DFT results

We ran LC-ωPBE-D3(BJ)/SMD//B3LYP-D4 with no outer waters and a literature proton hydration energy on the aqueous equilibrium [AsO(OH)2]⁻ ⇌ [AsO2(OH)]²⁻ + H⁺ (remark: the same calculation in ωB97M-V/SMD missed its lab check; the method's mean absolute error on like measurements is 4.1 log units) and found that its dissociation constant (pKa, 25 °C) is 24.7.

When the aqueous equilibrium [NiCl2(H2O)4] ⇌ [NiCl2(OH)(H2O)3]⁻ + H⁺ is calculated with ωB97M-V/SMD//B3LYP-D4 with no outer waters and a literature proton hydration energy (remark: this method missed its lab check; the method's mean absolute error on like measurements is 4.1 log units), the dissociation constant (pKa, 25 °C) is 13.7 and the ΔG°_rxn(25 °C) is 78.0 kJ mol⁻¹.

We ran ωB97M-V/SMD//B3LYP-D4 with 12 explicit outer waters plus a DLPNO-CCSD(T) correction found without them on [Ru(NH<sub>3</sub>)<sub>2</sub>(H<sub>2</sub>O)<sub>4</sub>]2+ = [Ru(NH<sub>3</sub>)<sub>2</sub>(OH)(H<sub>2</sub>O)<sub>3</sub>]+ + H+ (aqueous) (remark: the same calculation in ωB97M-V/SMD missed its lab check; the method's mean absolute error on like measurements is 1.9 log units) and found that its dissociation constant (pKa, 25 °C) is 10.7.

We ran ωB97M-V/C-PCM//B3LYP-D4 with no outer waters and a literature proton hydration energy on the reaction [Ag(C<sub>6</sub>H<sub>5</sub>N<sub>3</sub>)(H<sub>2</sub>O)<sub>3</sub>]⁺ ⇌ [Ag(C<sub>6</sub>H<sub>4</sub>N<sub>3</sub>)(H<sub>2</sub>O)] + 2 H<sub>2</sub>O + H⁺ in aqueous solution (ligand, in any protonation state: benzotriazole) (remark: the same calculation in ωB97M-V/SMD missed its lab check; a structure keeps a stray imaginary mode) and found that its dissociation constant (pKa, 25 °C) is 0.5.